Relaxed structures from a DFT study of N on Ge's site at the 30° Shockley partial in Ge (Fd-3m)

They can include metastable forms and reference structures, such as a clean host or a free molecule. Learned potentials proposed many of the starting structures, and made any amorphous part.

The defect in the dipole's cell (Ge575N), relaxed in r2SCAN:
576
Lattice="21.4749 -19.7064 0.976 20.3655 19.7064 -0.8394 0 0 16.0607" pbc="T T T"
Ge 12.507 9.435 -0.33
Ge 28.775 10.232 -0.294
Ge 17.22 6.153 -0.157
Ge 26.499 6.95 -0.187
Ge 26.471 9.401 -0.202
Ge 14.839 10.27 -0.225
Ge 14.852 12.752 -0.218
Ge 24.165 13.509 -0.15
Ge 17.279 3.692 -0.083
Ge 24.249 3.678 -0.065
Ge 24.19 6.134 -0.129
Ge 19.544 6.961 -0.128
Ge 19.52 9.422 -0.149
Ge 21.842 10.233 -0.147
Ge 21.847 12.693 -0.121
Ge 17.201 13.536 -0.139
Ge 17.253 16 -0.07
Ge 24.202 15.967 -0.084
Ge 21.943 2.86 -0.037
Ge 19.599 16.815 -0.041
Ge 19.747 -0.414 0.103
Ge 26.681 -0.434 0.118
Ge 15.201 0.408 0.083
Ge 22.049 0.402 0.089
Ge 17.583 -3.696 0.226
Ge 19.887 -2.872 0.205
Ge 12.935 -0.429 0.157
Ge 24.554 -3.702 0.254
Ge 12.968 -2.902 0.287
Ge 26.867 -2.881 0.299
Ge 29.323 -6.945 0.444
Ge 10.746 -6.308 0.452
Ge 10.739 -3.9 0.454
Ge 31.638 -3.589 0.479
Ge 8.411 -7.039 0.574
Ge 31.653 -6.08 0.55
Ge 6.14 -2.901 0.694
Ge 34.01 -2.821 0.865
Ge 6.205 -0.413 0.871
Ge 3.949 0.427 0.966
Ge 41.241 -0.416 1.071
Ge 38.935 0.423 1.108
Ge 4.235 2.886 1.196
Ge 34.203 -0.372 1.299
Ge 6.603 3.689 1.279
Ge 6.649 6.157 1.371
Ge 34.535 3.766 1.475
Ge 34.574 6.201 1.52
Ge 8.997 6.945 1.587
Ge 29.98 6.935 1.613
Ge 32.235 2.949 1.652
Ge 29.954 9.392 1.662
Ge 11.343 10.278 1.652
Ge 9.601 -0.656 1.79
Ge 11.436 2.813 1.757
Ge 13.755 3.677 1.84
Ge 13.709 6.145 1.754
Ge 27.672 6.13 1.804
Ge 16.035 6.976 1.83
Ge 16.017 9.446 1.8
Ge 25.314 10.219 1.816
Ge 25.311 12.671 1.838
Ge 25.423 2.857 1.944
Ge 27.727 3.678 1.856
Ge 20.712 6.139 1.891
Ge 23.028 6.951 1.879
Ge 23 9.407 1.858
Ge 18.35 10.248 1.851
Ge 18.361 12.713 1.874
Ge 20.691 13.522 1.891
Ge 23.066 16.806 1.943
Ge 18.457 2.867 1.952
Ge 20.773 3.68 1.959
Ge 20.74 15.983 1.961
Ge 16.289 -0.418 2.145
Ge 23.224 -0.418 2.11
Ge 30.024 -0.401 2.08
Ge 11.748 0.385 2.136
Ge 18.591 0.41 2.111
Ge 25.512 0.401 2.091
Ge 18.759 -16.817 2.171
Ge 21.083 -15.989 2.156
Ge 21.136 -13.529 2.239
Ge 21.062 -3.691 2.226
Ge 16.42 -2.877 2.232
Ge 23.373 -2.875 2.239
Ge 16.518 -12.694 2.291
Ge 23.462 -12.71 2.261
Ge 16.521 -10.243 2.324
Ge 23.479 -10.248 2.299
Ge 18.832 -9.423 2.29
Ge 18.808 -6.967 2.283
Ge 25.794 -6.97 2.338
Ge 14.169 -6.173 2.342
Ge 21.12 -6.149 2.278
Ge 14.126 -3.716 2.292
Ge 28.077 -3.684 2.347
Ge 11.894 -9.48 2.438
Ge 25.807 -9.434 2.352
Ge 28.121 -6.147 2.425
Ge 9.58 -3.014 2.428
Ge 30.396 -2.82 2.432
Ge 32.195 0.615 2.365
Ge 30.49 -10.275 2.521
Ge 11.879 -7.037 2.468
Ge 32.832 -6.943 2.585
Ge 7.255 -6.229 2.6
Ge 7.276 -3.787 2.647
Ge 35.179 -6.148 2.776
Ge 7.579 0.374 2.796
Ge 35.222 -3.681 2.85
Ge 37.592 -2.888 2.932
Ge 2.813 -0.425 2.955
Ge 0.52 0.418 3.004
Ge 37.87 -0.428 3.137
Ge 35.611 0.409 3.215
Ge 7.804 2.823 3.268
Ge 35.694 2.889 3.417
Ge 33.424 7.008 3.547
Ge 31.096 3.865 3.636
Ge 10.175 6.085 3.63
Ge 10.174 3.587 3.689
Ge 31.091 6.271 3.664
Ge 12.509 6.946 3.734
Ge 12.51 9.432 3.689
Ge 28.797 10.205 3.707
Ge 26.514 6.953 3.822
Ge 26.48 9.405 3.811
Ge 14.845 10.254 3.803
Ge 14.863 12.727 3.825
Ge 14.948 2.859 3.893
Ge 28.866 2.879 3.878
Ge 17.27 3.689 3.935
Ge 24.262 3.677 3.949
Ge 24.203 6.134 3.885
Ge 17.212 6.154 3.859
Ge 19.538 6.961 3.888
Ge 19.517 9.423 3.863
Ge 21.841 10.235 3.867
Ge 21.851 12.697 3.889
Ge 17.204 13.527 3.89
Ge 24.173 13.51 3.861
Ge 24.219 15.971 3.924
Ge 21.954 2.863 3.979
Ge 17.259 15.989 3.967
Ge 19.598 16.811 3.987
Ge 19.79 -0.409 4.12
Ge 26.639 -0.414 4.138
Ge 15.076 0.405 4.133
Ge 22.088 0.407 4.115
Ge 28.907 0.413 4.086
Ge 22.219 -16.817 4.157
Ge 17.63 -15.977 4.2
Ge 24.559 -15.989 4.186
Ge 17.592 -3.694 4.242
Ge 19.894 -2.868 4.222
Ge 12.767 -0.455 4.235
Ge 17.67 -13.521 4.278
Ge 24.62 -13.526 4.272
Ge 19.985 -12.701 4.255
Ge 26.96 -12.713 4.343
Ge 19.993 -10.242 4.294
Ge 15.364 -9.425 4.341
Ge 22.313 -9.425 4.303
Ge 15.343 -6.974 4.339
Ge 22.292 -6.965 4.295
Ge 24.613 -6.153 4.329
Ge 17.648 -6.149 4.291
Ge 24.559 -3.693 4.27
Ge 12.969 -2.905 4.308
Ge 26.875 -2.864 4.317
Ge 13.065 -10.268 4.42
Ge 26.986 -10.242 4.374
Ge 29.324 -9.428 4.5
Ge 29.331 -6.944 4.457
Ge 10.699 -6.183 4.473
Ge 10.681 -3.718 4.485
Ge 31.674 -3.595 4.499
Ge 8.41 -7.046 4.583
Ge 31.668 -6.087 4.557
Ge 6.181 -2.934 4.699
Ge 6.396 -0.464 4.812
Ge 34.068 -2.848 4.864
Ge 4.092 0.406 4.921
Ge 32.304 0.622 4.926
Ge 41.223 -0.423 5.146
Ge 34.454 -0.415 5.216
Ge 38.938 0.422 5.207
Ge 4.26 2.876 5.196
Ge 6.619 3.68 5.272
Ge 34.589 3.779 5.447
Ge 6.659 6.152 5.375
Ge 32.296 2.984 5.544
Ge 34.594 6.215 5.526
Ge 9.003 6.945 5.596
Ge 29.958 7.006 5.719
Ge 29.944 9.441 5.723
Ge 11.342 10.283 5.669
Ge 11.403 2.795 5.787
Ge 13.697 6.133 5.776
Ge 27.666 6.147 5.835
Ge 16.017 9.434 5.826
Ge 25.315 10.216 5.83
Ge 13.736 3.659 5.861
Ge 27.716 3.693 5.889
Ge 20.715 6.143 5.903
Ge 16.028 6.964 5.852
Ge 23.032 6.952 5.89
Ge 23 9.408 5.871
Ge 18.352 10.237 5.869
Ge 18.37 12.7 5.892
Ge 25.305 12.667 5.858
Ge 20.699 13.517 5.907
Ge 30.283 -0.353 6.012
Ge 18.463 2.871 5.963
Ge 25.422 2.862 5.973
Ge 20.777 3.684 5.972
Ge 20.754 15.977 5.975
Ge 23.082 16.805 5.953
Ge 16.324 -0.416 6.115
Ge 18.614 0.415 6.101
Ge 18.755 -16.812 6.191
Ge 21.08 -15.982 6.178
Ge 21.069 -3.684 6.243
Ge 16.425 -2.874 6.24
Ge 23.249 -0.412 6.156
Ge 25.552 0.409 6.157
Ge 21.137 -13.521 6.257
Ge 16.533 -12.681 6.3
Ge 23.463 -12.699 6.279
Ge 16.528 -10.231 6.339
Ge 23.484 -10.236 6.315
Ge 18.839 -9.415 6.307
Ge 18.813 -6.959 6.302
Ge 21.126 -6.142 6.296
Ge 14.133 -3.713 6.314
Ge 23.382 -2.869 6.259
Ge 11.573 0.357 6.258
Ge 11.896 -9.466 6.432
Ge 25.814 -9.42 6.369
Ge 11.884 -7.03 6.435
Ge 25.808 -6.953 6.352
Ge 14.177 -6.168 6.351
Ge 28.14 -6.127 6.435
Ge 28.105 -3.655 6.36
Ge 30.44 -2.795 6.435
Ge 30.492 -10.274 6.536
Ge 32.83 -6.935 6.609
Ge 7.251 -6.244 6.62
Ge 9.546 -3.005 6.575
Ge 7.254 -3.801 6.694
Ge 35.175 -6.144 6.805
Ge 35.217 -3.673 6.893
Ge 2.903 -0.426 6.918
Ge 7.387 0.411 6.918
Ge 37.58 -2.878 6.959
Ge 0.621 0.42 6.981
Ge 37.753 -0.408 7.204
Ge 9.525 -0.65 7.25
Ge 35.459 0.468 7.306
Ge 7.765 2.846 7.303
Ge 35.666 2.932 7.444
Ge 31.163 3.701 7.627
Ge 33.44 7.015 7.56
Ge 10.153 3.594 7.711
Ge 10.165 6.09 7.65
Ge 31.149 6.159 7.676
Ge 12.507 9.437 7.706
Ge 28.777 10.231 7.745
Ge 12.502 6.95 7.752
Ge 26.502 6.952 7.85
Ge 26.473 9.403 7.831
Ge 14.843 10.259 7.823
Ge 14.861 12.736 7.849
Ge 14.963 2.859 7.905
Ge 28.885 2.886 7.898
Ge 17.278 3.694 7.948
Ge 24.193 6.136 7.904
Ge 17.22 6.155 7.875
Ge 19.544 6.963 7.903
Ge 19.521 9.424 7.883
Ge 21.843 10.234 7.884
Ge 21.848 12.694 7.91
Ge 17.21 13.523 7.9
Ge 24.166 13.509 7.88
Ge 24.202 15.967 7.947
Ge 21.948 2.862 7.996
Ge 24.254 3.68 7.972
Ge 17.268 15.984 7.976
Ge 19.613 16.81 7.998
Ge 19.763 -0.408 8.143
Ge 26.836 -0.397 8.144
Ge 15.194 0.408 8.115
Ge 22.072 0.407 8.14
Ge 29.174 0.451 8.098
Ge 22.247 -16.814 8.159
Ge 17.625 -15.975 8.22
Ge 24.582 -15.987 8.187
Ge 19.893 -2.865 8.238
Ge 12.93 -0.429 8.188
Ge 17.671 -13.516 8.295
Ge 24.632 -13.523 8.28
Ge 19.988 -12.697 8.273
Ge 20 -10.236 8.31
Ge 22.32 -9.417 8.319
Ge 22.305 -6.955 8.309
Ge 17.642 -6.144 8.308
Ge 24.629 -6.138 8.344
Ge 17.588 -3.687 8.258
Ge 24.581 -3.676 8.283
Ge 12.966 -2.902 8.318
Ge 26.907 -2.855 8.337
Ge 26.97 -12.716 8.353
Ge 13.053 -10.245 8.435
Ge 26.991 -10.242 8.387
Ge 15.364 -9.424 8.357
Ge 15.335 -6.973 8.357
Ge 29.327 -9.421 8.514
Ge 29.33 -6.934 8.476
Ge 10.745 -6.307 8.483
Ge 10.737 -3.899 8.485
Ge 31.663 -3.566 8.533
Ge 8.411 -7.04 8.609
Ge 31.663 -6.067 8.578
Ge 6.141 -2.904 8.723
Ge 34.041 -2.8 8.893
Ge 6.201 -0.415 8.9
Ge 3.944 0.427 8.996
Ge 41.311 -0.424 9.114
Ge 39.035 0.423 9.16
Ge 4.235 2.886 9.226
Ge 34.322 -0.35 9.338
Ge 6.603 3.69 9.309
Ge 6.65 6.159 9.402
Ge 34.588 3.793 9.499
Ge 34.603 6.224 9.545
Ge 8.997 6.949 9.617
Ge 32.281 3.03 9.665
Ge 29.976 6.972 9.705
Ge 29.951 9.418 9.724
Ge 11.341 10.292 9.685
Ge 9.595 -0.656 9.82
Ge 11.433 2.813 9.787
Ge 13.708 6.144 9.785
Ge 27.675 6.14 9.847
Ge 16.02 9.438 9.842
Ge 25.314 10.22 9.848
Ge 13.753 3.677 9.87
Ge 27.727 3.687 9.918
Ge 20.711 6.14 9.921
Ge 16.035 6.971 9.865
Ge 23.027 6.952 9.91
Ge 23 9.408 9.889
Ge 18.352 10.245 9.886
Ge 18.365 12.709 9.914
Ge 25.311 12.672 9.87
Ge 20.694 13.52 9.927
Ge 18.458 2.868 9.981
Ge 25.432 2.86 9.98
Ge 20.773 3.682 9.989
Ge 20.746 15.98 10.001
Ge 23.071 16.806 9.978
Ge 23.304 -0.407 10.139
Ge 18.587 0.412 10.139
Ge 25.628 0.409 10.14
Ge 18.792 -16.811 10.188
Ge 21.107 -15.981 10.179
Ge 16.285 -0.417 10.174
Ge 11.743 0.384 10.167
Ge 21.148 -13.521 10.268
Ge 16.541 -12.673 10.319
Ge 23.472 -12.701 10.291
Ge 23.488 -10.237 10.33
Ge 18.844 -9.41 10.32
Ge 18.82 -6.955 10.312
Ge 21.133 -6.137 10.308
Ge 14.126 -3.712 10.323
Ge 21.079 -3.679 10.254
Ge 16.42 -2.874 10.262
Ge 23.395 -2.864 10.271
Ge 30.211 -0.343 10.264
Ge 16.533 -10.226 10.353
Ge 25.816 -9.421 10.383
Ge 25.807 -6.954 10.369
Ge 14.171 -6.167 10.374
Ge 28.102 -3.656 10.388
Ge 11.897 -9.468 10.476
Ge 11.88 -7.028 10.503
Ge 28.135 -6.127 10.457
Ge 9.579 -3.013 10.459
Ge 30.426 -2.798 10.489
Ge 32.396 0.742 10.502
Ge 30.491 -10.268 10.553
Ge 32.827 -6.922 10.628
Ge 7.255 -6.229 10.635
Ge 7.275 -3.787 10.679
Ge 35.169 -6.112 10.822
Ge 7.574 0.374 10.826
Ge 35.189 -3.629 10.92
Ge 37.59 -2.896 10.967
Ge 2.827 -0.426 10.999
Ge 0.541 0.417 11.056
Ge 37.959 -0.454 11.168
Ge 35.739 0.422 11.224
Ge 7.801 2.824 11.299
Ge 35.766 2.895 11.42
Ge 33.441 7.006 11.576
Ge 10.172 3.588 11.72
Ge 31.105 3.825 11.657
Ge 10.174 6.087 11.661
Ge 31.122 6.241 11.729
Ge 12.507 9.436 11.719
Ge 12.508 6.949 11.764
Ge 26.478 9.408 11.845
Ge 28.793 10.215 11.758
Ge 14.841 10.263 11.835
Ge 14.948 2.858 11.923
Ge 28.876 2.855 11.924
Ge 17.213 6.148 11.891
Ge 24.201 6.134 11.915
Ge 19.538 6.96 11.919
Ge 26.51 6.955 11.861
Ge 19.519 9.421 11.896
Ge 21.841 10.235 11.898
Ge 14.854 12.741 11.857
Ge 21.854 12.696 11.923
Ge 17.2 13.529 11.924
Ge 24.175 13.511 11.893
Ge 21.955 2.863 12.006
Ge 17.27 3.686 11.965
Ge 24.262 3.677 11.983
Ge 17.251 15.991 12.005
Ge 24.222 15.971 11.958
Ge 19.594 16.81 12.021
Ge 19.797 -0.41 12.134
Ge 22.099 0.407 12.121
Ge 22.223 -16.816 12.19
Ge 17.679 -15.96 12.212
Ge 24.562 -15.987 12.218
Ge 19.898 -2.868 12.248
Ge 26.781 -0.385 12.204
Ge 15.072 0.404 12.161
Ge 17.689 -13.509 12.305
Ge 24.622 -13.524 12.304
Ge 20 -12.69 12.286
Ge 20.003 -10.232 12.324
Ge 22.321 -9.415 12.334
Ge 22.303 -6.955 12.325
Ge 17.651 -6.149 12.32
Ge 17.594 -3.693 12.27
Ge 24.582 -3.677 12.301
Ge 12.969 -2.904 12.339
Ge 12.764 -0.455 12.265
Ge 29.098 0.419 12.305
Ge 26.96 -12.712 12.374
Ge 26.985 -10.241 12.405
Ge 15.368 -9.425 12.372
Ge 15.345 -6.974 12.369
Ge 24.625 -6.139 12.362
Ge 26.902 -2.844 12.364
N 32.828 0.977 12.378
Ge 13.069 -10.269 12.452
Ge 29.321 -9.423 12.531
Ge 29.324 -6.94 12.495
Ge 10.698 -6.18 12.508
Ge 10.681 -3.716 12.517
Ge 8.408 -7.039 12.625
Ge 31.651 -6.071 12.599
Ge 31.615 -3.578 12.583
Ge 6.183 -2.931 12.731
Ge 6.399 -0.462 12.849
Ge 33.948 -2.687 12.867
Ge 34.215 -0.144 13.048
Ge 4.097 0.406 12.963
Ge 41.222 -0.424 13.195
Ge 4.258 2.877 13.231
Ge 38.936 0.424 13.254
Ge 32.436 2.639 13.3
Ge 6.617 3.681 13.305
Ge 34.622 3.729 13.448
Ge 6.658 6.153 13.406
Ge 34.581 6.175 13.55
Ge 9.002 6.946 13.626
Ge 11.341 10.287 13.697
Ge 11.404 2.796 13.818
Ge 13.697 6.132 13.804
Ge 29.966 6.974 13.763
Ge 29.95 9.42 13.759
Ge 13.736 3.659 13.89
Ge 27.722 3.684 13.932
Ge 20.714 6.14 13.933
Ge 27.664 6.137 13.864
Ge 16.028 6.963 13.88
Ge 23.029 6.951 13.92
Ge 16.017 9.432 13.851
Ge 22.999 9.406 13.902
Ge 18.351 10.238 13.899
Ge 25.312 10.217 13.862
Ge 18.369 12.702 13.923
Ge 25.305 12.668 13.89
Ge 20.698 13.518 13.937
Ge 18.462 2.868 13.992
Ge 25.423 2.859 14.002
Ge 20.775 3.682 13.999
Ge 20.753 15.978 14.007
Ge 23.081 16.806 13.984
Ge 16.324 -0.419 14.139
Ge 18.616 0.411 14.118
Ge 18.757 -16.809 14.222
Ge 21.081 -15.982 14.212
Ge 23.232 -0.417 14.16
Ge 25.527 0.401 14.154
Ge 21.137 -13.522 14.29
Ge 16.524 -12.705 14.327
Ge 23.462 -12.701 14.311
Ge 23.483 -10.238 14.346
Ge 18.833 -9.425 14.336
Ge 18.808 -6.968 14.332
Ge 21.122 -6.149 14.325
Ge 14.133 -3.716 14.343
Ge 21.066 -3.689 14.271
Ge 16.425 -2.877 14.268
Ge 23.378 -2.874 14.284
Ge 30.619 -0.168 14.283
Ge 11.576 0.359 14.29
Ge 16.521 -10.25 14.367
Ge 25.812 -9.421 14.4
Ge 25.809 -6.954 14.385
Ge 14.176 -6.172 14.382
Ge 28.125 -3.642 14.401
Ge 11.895 -9.475 14.464
Ge 11.884 -7.036 14.466
Ge 28.136 -6.116 14.472
Ge 30.415 -2.672 14.509
Ge 30.491 -10.272 14.566
Ge 32.819 -6.932 14.637
Ge 9.547 -3.002 14.608
Ge 7.248 -6.234 14.655
Ge 7.254 -3.795 14.728
Ge 35.147 -6.086 14.807
Ge 35.163 -3.59 14.872
Ge 37.543 -2.861 14.977
Ge 2.897 -0.426 14.957
Ge 0.611 0.419 15.026
Ge 7.393 0.413 14.951
Ge 37.614 -0.384 15.185
Ge 9.53 -0.649 15.284
Ge 35.268 0.512 15.276
Ge 7.766 2.847 15.334
Ge 35.649 2.941 15.491
Ge 31.211 3.454 15.543
Ge 33.414 6.965 15.58
Ge 10.155 3.595 15.742
Ge 31.16 5.992 15.657
Ge 10.166 6.091 15.679
Ge 12.504 6.949 15.78
Ge 28.871 2.798 15.92
Ge 14.964 2.858 15.935
Ge 28.969 0.337 16.035
Ge 22.238 -16.815 16.198
Ge 24.574 -15.989 16.222
Ge 17.615 -15.982 16.254
Ge 17.659 -13.525 16.327
Ge 24.628 -13.526 16.312
Ge 19.977 -12.705 16.304
Ge 19.991 -10.247 16.341
Ge 22.31 -9.43 16.35
Ge 22.291 -6.971 16.34
Ge 17.634 -6.155 16.337
Ge 26.967 -12.72 16.384
Ge 26.987 -10.248 16.417
Ge 15.352 -9.448 16.386
Ge 15.328 -6.991 16.386
Ge 24.611 -6.158 16.374
Ge 13.042 -10.283 16.461
Ge 29.322 -9.428 16.545
